DFT results

hafnia (space group Pca2₁), hafnium vacancy, charge -1, spin 1/2, about C1 symmetry, nucleus: Hf with 7 O at 2.02 to 2.40 Å, 2.4 Å from the atom with the most spin
functional: DD-PBE0 on HSE06 geometries
remark: the state is in doubt; the electron may be partly the host's own; the isotropic part lacks core polarization
¹⁷⁷Hf isotropic hyperfine parameter a_iso: -3.75 MHz
¹⁷⁷Hf anisotropic hyperfine parameter b (A∥ = a + 2b): 1.24 MHz